DFT results

formula, symmetry, theory, "electrons per atom (filled shells, Ba 5p)", "band centre from the valence band top (filled shells, Ba 5p) [eV]", "electrons per atom (filled shells, Si 3p)", "band centre from the valence band top (filled shells, Si 3p) [eV]", "electrons per atom (filled shells, O 2p)", "band centre from the valence band top (filled shells, O 2p) [eV]"
Ba3SrSi2O8, P-3m1, r2SCAN meta-GGA, 5.9, -10.74, 0.9, -3.25, 5.3, -1.78